MgNiH2 (P4/mmm), +1% biaxial strain in the (001) plane by DFT (PBEsol) (remark: doubtful) => E(ε) − E(0) 1.090 meV/atom, average in-plane stress (tensile positive) 2.595 GPa
Mg14VGa (Amm2) by DFT (PBEsol) => near-Fermi-level density of states (DOS, window half-width ≈ 0.4 eV) 0.502 states/eV per atom, spin polarization near the Fermi level 9.09 %, largest local magnetic moment (spin contribution) 2.448 μ_B